According to r2SCAN+rVV10, the (11-20) surface plane of SrCa2N2 (P-3m1, no. 164) (7.9 Å film) has a surface energy per unit area of 1.19 J/m2.
At the HSE06+D3(BJ) level, HfSn2Se6 (P-3m1, no. 164) shows a theoretical widest band gap in the vicinity of the Fermi level of 1.196 eV and a theoretical gap between the highest occupied and lowest unoccupied levels of 1.196 eV.